First-principles data

We ran r2SCAN on a Zn atom (neighbours O at 1.84, 1.86 and 1.87 Å; nearest metal Ga at 3.04 Å; 2.29 Å from the defect) at an O vacancy (charge +2; the missing O was bonded to 1 In and 3 Zn; nearest metals In at 2.2 Å, Zn at 2.3 Å, Zn at 2.4 Å, Zn at 2.5 Å and Ga at 3.6 Å) in a-InGaZnO4 at a low density of 5.24 g/cm³ (remark: such values missed their lab check; a learned potential made the glass; includes a lasting rearrangement of the glass) and found that its ⁶⁷Zn quadrupolar coupling constant C_Q is 57.5 MHz and its asymmetry parameter η of the electric field gradient tensor is 0.11.